r2SCAN run on amorphous In-Ga-Zn-O (In:Ga:Zn = 3:1:1), O atom (bonded to 2 In, 1 Ga and 1 Zn; 3.09 Å from the defect) at an O vacancy (charge +2; the missing O was bonded to 2 In and 2 Zn; nearest metals Zn at 2.2 Å, Zn at 2.7 Å, In at 2.9 Å, Ga at 3.1 Å and Ga at 3.1 Å) (remark: not checked against measurements; a learned potential made the glass; without the cell's charged background, about 0.2 eV higher per unit of positive charge; with the core hole its sign may differ) finished: initial-state O 1s binding energy relative to the average for oxygen in the defect-free film = 0.66 eV, ΔEB(O 1s, initial state) with respect to the same site in the defect-free cell = -0.01 eV
r2SCAN run on underdense amorphous InGaZnO4 of density 5.24 g/cm³, O atom (neighbours Ga at 1.89 Å (which has 4 O), In at 2.05 Å (5 O), In at 2.09 Å (6 O); 3.39 Å from the defect) at interstitial H (charge -1; as H on metal; nearest metals Ga at 1.6 Å, Zn at 2.4 Å, Zn at 2.4 Å, Zn at 2.8 Å and In at 3.0 Å) (remark: not checked against measurements; a learned potential made the glass; usually not the lowest form at this charge; without the cell's charged background, about 0.2 eV higher per unit of positive charge; with the core hole its sign may differ) finished: initial-state O 1s binding energy relative to the average for oxygen in the defect-free film = -0.63 eV, ΔEB(O 1s, initial state) with respect to the same site in the defect-free cell = -0.46 eV
r2SCAN run on amorphous In2O3 (a-In2O3), O atom (bonded to 4 In; 3.85 Å from the defect) at an O vacancy holding one H (charge +1; as H on metal; the missing O was bonded to 3 In; nearest metals In at 2.3 Å, In at 2.7 Å, In at 2.8 Å, In at 2.8 Å and In at 3.6 Å) (remark: not checked against measurements; a learned potential made the glass; without the cell's charged background, about 0.2 eV higher per unit of positive charge; with the core hole its sign may differ) finished: initial-state O 1s binding energy relative to the average for oxygen in the defect-free film = 0.68 eV, ΔEB(O 1s, initial state) with respect to the same site in the defect-free cell = 0.15 eV
r2SCAN run on amorphous In-Ga-Zn-O (In:Ga:Zn = 1:3:2), O atom (bonded to 1 In, 1 Ga and 1 Zn; 2.92 Å from the defect) at an O vacancy (charge +2; the missing O was bonded to 2 In, 1 Ga and 1 Zn; nearest metals In at 2.1 Å, Ga at 2.2 Å, Zn at 2.5 Å, Zn at 3.6 Å and In at 3.6 Å) (remark: not checked against measurements; a learned potential made the glass; without the cell's charged background, about 0.2 eV higher per unit of positive charge; with the core hole its sign may differ) finished: initial-state O 1s binding energy relative to the average for oxygen in the defect-free film = 0.02 eV, ΔEB(O 1s, initial state) with respect to the same site in the defect-free cell = 0.23 eV
r2SCAN run on In-Ga-O in the amorphous phase (In:Ga at. ratio 1:2), O atom (bonded to 3 Ga; 3.42 Å from the defect) at interstitial H (charge -1; as H on metal; nearest metals Ga at 1.5 Å, Ga at 2.1 Å, In at 2.8 Å, Ga at 2.8 Å and In at 2.9 Å) (remark: not checked against measurements; a learned potential made the glass; usually not the lowest form at this charge; without the cell's charged background, about 0.2 eV higher per unit of positive charge; with the core hole its sign may differ) finished: initial-state O 1s binding energy relative to the average for oxygen in the defect-free film = -0.26 eV, ΔEB(O 1s, initial state) with respect to the same site in the defect-free cell = -0.08 eV
r2SCAN run on amorphous In-Ga-Zn oxide (In:Ga:Zn = 1:1:2), O atom (bonded to 2 In and 2 Zn; 3.64 Å from the defect) at an O vacancy holding one H (charge +1; as H on metal; the missing O was bonded to 1 In and 3 Zn; nearest metals Zn at 1.8 Å, In at 2.1 Å, Zn at 2.3 Å, Zn at 2.5 Å and Zn at 3.6 Å) (remark: not checked against measurements; a learned potential made the glass; without the cell's charged background, about 0.2 eV higher per unit of positive charge; with the core hole its sign may differ) finished: initial-state O 1s binding energy relative to the average for oxygen in the defect-free film = 0.64 eV, ΔEB(O 1s, initial state) with respect to the same site in the defect-free cell = 0.14 eV
r2SCAN run on amorphous Ga2O3 (a-Ga2O3), O atom (bonded to 3 Ga; 3.53 Å from the defect) at interstitial H (charge -1; as H on metal; nearest metals Ga at 1.6 Å, Ga at 2.0 Å, Ga at 2.7 Å, Ga at 2.8 Å and Ga at 3.2 Å) (remark: not checked against measurements; a learned potential made the glass; usually not the lowest form at this charge; without the cell's charged background, about 0.2 eV higher per unit of positive charge; with the core hole its sign may differ) finished: initial-state O 1s binding energy relative to the average for oxygen in the defect-free film = -0.35 eV, ΔEB(O 1s, initial state) with respect to the same site in the defect-free cell = -0.20 eV
r2SCAN run on amorphous In-Ga-Zn-O (In:Ga:Zn = 2:2:1), O atom (bonded to 1 In, 2 Ga and 1 Zn; 3.21 Å from the defect) at interstitial H (charge -1; as a hydroxyl; nearest metals Ga at 2.4 Å, In at 2.6 Å, In at 2.7 Å, In at 3.2 Å and In at 3.2 Å) (remark: not checked against measurements; a learned potential made the glass; metals trap two of the electrons, and in HSE06 such forms are almost never as stable as charge +1; includes a lasting rearrangement of the glass; without the cell's charged background, about 0.2 eV higher per unit of positive charge; with the core hole its sign may differ) finished: initial-state O 1s binding energy relative to the average for oxygen in the defect-free film = 0.58 eV, ΔEB(O 1s, initial state) with respect to the same site in the defect-free cell = -0.08 eV
r2SCAN run on amorphous In-Ga oxide (In:Ga = 3:1), O atom (bonded to 3 In and 1 Ga; 2.68 Å from the defect) at an O vacancy holding two H (charge +2; as one H on metal and a hydroxyl; the missing O was bonded to 2 In and 2 Ga; nearest metals Ga at 2.0 Å, In at 2.2 Å, Ga at 2.2 Å, In at 2.7 Å and Ga at 3.4 Å) (remark: not checked against measurements; a learned potential made the glass; without the cell's charged background, about 0.2 eV higher per unit of positive charge; with the core hole its sign may differ) finished: initial-state O 1s binding energy relative to the average for oxygen in the defect-free film = 0.42 eV, ΔEB(O 1s, initial state) with respect to the same site in the defect-free cell = 0.41 eV
r2SCAN run on In-Ga-O in the amorphous phase (In:Ga at. ratio 1:1), O atom (bonded to 3 In and 1 Ga; to 2 In and 1 Ga without the defect; 3.09 Å from the defect) at an O vacancy holding two H (charge +2; as one H on metal and a hydroxyl; the missing O was bonded to 1 In and 2 Ga; nearest metals In at 2.0 Å, Ga at 2.2 Å, Ga at 2.2 Å, Ga at 3.2 Å and In at 3.3 Å) (remark: not checked against measurements; a learned potential made the glass; the structure isn't a minimum in HSE06; without the cell's charged background, about 0.2 eV higher per unit of positive charge; with the core hole its sign may differ) finished: initial-state O 1s binding energy relative to the average for oxygen in the defect-free film = 0.43 eV, ΔEB(O 1s, initial state) with respect to the same site in the defect-free cell = 0.55 eV
r2SCAN run on In-Zn-O in the amorphous phase (In:Zn at. ratio 5:1), O atom (of a hydroxyl; neighbours Zn at 2.03 Å (which has 5 O), In at 2.15 Å (5 O), In at 2.30 Å (6 O); H at 0.966 Å; 0.97 Å from the defect) at an O vacancy holding two H (charge +2; as one H on metal and a hydroxyl; the missing O was bonded to 4 In and 1 Zn; nearest metals Zn at 2.0 Å, In at 2.3 Å, In at 2.6 Å, In at 2.7 Å and In at 2.8 Å) (remark: not checked against measurements; a learned potential made the glass; without the cell's charged background, about 0.2 eV higher per unit of positive charge; with the core hole its sign may differ) finished: initial-state O 1s binding energy relative to the average for oxygen in the defect-free film = 0.93 eV, ΔEB(O 1s, initial state) with respect to the same site in the defect-free cell = 1.79 eV
r2SCAN run on amorphous In-Ga-Zn-O (In:Ga:Zn = 5:1:3), O atom (bonded to 3 In and 1 Zn; 2.86 Å from the defect) at an O vacancy (charge +2; the missing O was bonded to 3 In and 1 Zn; nearest metals Zn at 2.1 Å, In at 2.5 Å, In at 2.8 Å, In at 2.9 Å and Zn at 3.2 Å) (remark: not checked against measurements; a learned potential made the glass; includes a lasting rearrangement of the glass; without the cell's charged background, about 0.2 eV higher per unit of positive charge; with the core hole its sign may differ) finished: initial-state O 1s binding energy relative to the average for oxygen in the defect-free film = -0.29 eV, ΔEB(O 1s, initial state) with respect to the same site in the defect-free cell = -0.25 eV
r2SCAN run on amorphous In-Ga-Zn-O (In:Ga:Zn = 5:1:6), O atom (bonded to 1 In, 1 Ga and 1 Zn; 3.93 Å from the defect) at an O vacancy (charge +2; the missing O was bonded to 4 In; nearest metals In at 1.7 Å, In at 2.1 Å, In at 2.3 Å, In at 2.5 Å and Zn at 3.2 Å) (remark: not checked against measurements; a learned potential made the glass; includes a lasting rearrangement of the glass; without the cell's charged background, about 0.2 eV higher per unit of positive charge; with the core hole its sign may differ) finished: initial-state O 1s binding energy relative to the average for oxygen in the defect-free film = -0.15 eV, ΔEB(O 1s, initial state) with respect to the same site in the defect-free cell = -0.37 eV
r2SCAN run on amorphous In-Ga-Zn-O (In:Ga:Zn = 1:3:6), O atom (bonded to 1 In, 1 Ga and 2 Zn; 3.65 Å from the defect) at interstitial H (charge +1; as a hydroxyl; nearest metals Zn at 2.5 Å, Zn at 2.5 Å, Zn at 2.5 Å, In at 2.6 Å and Zn at 3.1 Å) (remark: not checked against measurements; a learned potential made the glass; without the cell's charged background, about 0.2 eV higher per unit of positive charge; with the core hole its sign may differ) finished: initial-state O 1s binding energy relative to the average for oxygen in the defect-free film = 0.62 eV, ΔEB(O 1s, initial state) with respect to the same site in the defect-free cell = 0.10 eV
r2SCAN run on In-Zn-O in the amorphous phase (In:Zn at. ratio 1:5), O atom (bonded to 1 In and 3 Zn; 3.09 Å from the defect) at an O vacancy holding one H (charge +1; as H on metal; the missing O was bonded to 4 Zn; nearest metals Zn at 1.8 Å, Zn at 1.8 Å, Zn at 2.4 Å, Zn at 2.9 Å and Zn at 3.1 Å) (remark: not checked against measurements; a learned potential made the glass; without the cell's charged background, about 0.2 eV higher per unit of positive charge; with the core hole its sign may differ) finished: initial-state O 1s binding energy relative to the average for oxygen in the defect-free film = -0.14 eV, ΔEB(O 1s, initial state) with respect to the same site in the defect-free cell = -0.12 eV
r2SCAN run on amorphous In-Ga-Zn-O (In:Ga:Zn = 4:1:1), O atom (bonded to 2 In and 1 Ga; 3.75 Å from the defect) at interstitial H (charge -1; as a hydroxyl; nearest metals In at 2.4 Å, Zn at 2.5 Å, In at 2.5 Å, In at 2.8 Å and In at 2.9 Å) (remark: not checked against measurements; a learned potential made the glass; metals trap two of the electrons, and in HSE06 such forms are almost never as stable as charge +1; includes a lasting rearrangement of the glass; without the cell's charged background, about 0.2 eV higher per unit of positive charge; with the core hole its sign may differ) finished: initial-state O 1s binding energy relative to the average for oxygen in the defect-free film = 0.00 eV, ΔEB(O 1s, initial state) with respect to the same site in the defect-free cell = 0.04 eV
r2SCAN run on amorphous In-Ga-Zn-O (In:Ga:Zn = 2:1:1), O atom (bonded to 1 In, 1 Ga and 1 Zn; 2.75 Å from the defect) at interstitial H (charge +1; as a hydroxyl; nearest metals In at 2.6 Å, Ga at 2.6 Å, In at 2.7 Å, Ga at 2.8 Å and In at 2.8 Å) (remark: not checked against measurements; a learned potential made the glass; without the cell's charged background, about 0.2 eV higher per unit of positive charge; with the core hole its sign may differ) finished: initial-state O 1s binding energy relative to the average for oxygen in the defect-free film = 0.29 eV, ΔEB(O 1s, initial state) with respect to the same site in the defect-free cell = -0.06 eV
r2SCAN run on Ga-Zn-O in the amorphous phase (Ga:Zn at. ratio 1:1), O atom (bonded to 1 Ga and 2 Zn; 2.64 Å from the defect) at an O vacancy (charge 0; the missing O was bonded to 2 Ga and 1 Zn; nearest metals Ga at 1.4 Å, Zn at 1.8 Å, Ga at 2.1 Å, Ga at 3.3 Å and Zn at 3.3 Å) (remark: not checked against measurements; a learned potential made the glass; with the core hole its sign may differ) finished: initial-state O 1s binding energy relative to the average for oxygen in the defect-free film = -0.24 eV, ΔEB(O 1s, initial state) with respect to the same site in the defect-free cell = 0.04 eV
r2SCAN run on amorphous In-Ga-Zn-O (In:Ga:Zn = 4:2:3), O atom (bonded to 1 In and 2 Ga; 3.31 Å from the defect) at interstitial H (charge -1; as H on metal; nearest metals In at 1.9 Å, In at 1.9 Å, Ga at 2.8 Å, Ga at 2.9 Å and In at 3.2 Å) (remark: not checked against measurements; a learned potential made the glass; usually not the lowest form at this charge; without the cell's charged background, about 0.2 eV higher per unit of positive charge; with the core hole its sign may differ) finished: initial-state O 1s binding energy relative to the average for oxygen in the defect-free film = 0.67 eV, ΔEB(O 1s, initial state) with respect to the same site in the defect-free cell = -0.14 eV
r2SCAN run on In-Ga-O in the amorphous phase (In:Ga at. ratio 2:1), O atom (bonded to 2 In and 1 Ga; 2.86 Å from the defect) at interstitial H (charge -1; as H on metal; nearest metals Ga at 1.8 Å, In at 1.8 Å, In at 2.9 Å, Ga at 3.0 Å and Ga at 3.3 Å) (remark: not checked against measurements; a learned potential made the glass; usually not the lowest form at this charge; without the cell's charged background, about 0.2 eV higher per unit of positive charge; with the core hole its sign may differ) finished: initial-state O 1s binding energy relative to the average for oxygen in the defect-free film = -0.78 eV, ΔEB(O 1s, initial state) with respect to the same site in the defect-free cell = 0.07 eV
r2SCAN run on amorphous In-Ga-Zn oxide (In:Ga:Zn = 1:2:1), O atom (bonded to 1 Ga and 2 Zn; 3.22 Å from the defect) at an O vacancy (charge +2; the missing O was bonded to 1 In and 2 Ga; nearest metals Ga at 2.1 Å, In at 2.4 Å, Ga at 2.5 Å, Ga at 3.2 Å and Ga at 3.4 Å) (remark: not checked against measurements; a learned potential made the glass; without the cell's charged background, about 0.2 eV higher per unit of positive charge; with the core hole its sign may differ) finished: initial-state O 1s binding energy relative to the average for oxygen in the defect-free film = -0.24 eV, ΔEB(O 1s, initial state) with respect to the same site in the defect-free cell = 0.12 eV
r2SCAN run on In-Zn-O in the amorphous phase (In:Zn at. ratio 1:2), O atom (bonded to 3 In and 1 Zn; 2.63 Å from the defect) at interstitial H (charge +1; as a hydroxyl; nearest metals Zn at 2.5 Å, In at 2.5 Å, In at 2.7 Å, In at 2.7 Å and In at 2.8 Å) (remark: not checked against measurements; a learned potential made the glass; without the cell's charged background, about 0.2 eV higher per unit of positive charge; with the core hole its sign may differ) finished: initial-state O 1s binding energy relative to the average for oxygen in the defect-free film = 0.65 eV, ΔEB(O 1s, initial state) with respect to the same site in the defect-free cell = 0.26 eV
r2SCAN run on amorphous In-Ga-Zn oxide (In:Ga:Zn = 3:1:2), O atom (bonded to 4 In; 3.83 Å from the defect) at interstitial H (charge -1; as H on metal; nearest metals In at 1.7 Å, Ga at 2.9 Å, In at 3.0 Å, In at 3.4 Å and In at 3.4 Å) (remark: not checked against measurements; a learned potential made the glass; usually not the lowest form at this charge; without the cell's charged background, about 0.2 eV higher per unit of positive charge; with the core hole its sign may differ) finished: initial-state O 1s binding energy relative to the average for oxygen in the defect-free film = 0.39 eV, ΔEB(O 1s, initial state) with respect to the same site in the defect-free cell = 0.08 eV